Simulation summary

When the reaction SiH2Cl2(g) → SiHCl2* + H* (dissociative adsorption) at the two atoms of one dimer (bare Ge and bare Ge) on clean Ge(001)-2×1, strained by −1.5% in its plane (2.48 nm² cell) is calculated with HSE06-D3(BJ)//r²SCAN+rVV10 (remark: not checked against measurements), the adsorption energy before reaction (negative if bound) is -0.59 eV and the reaction energy (from the separated reactants to the product) is -1.80 eV.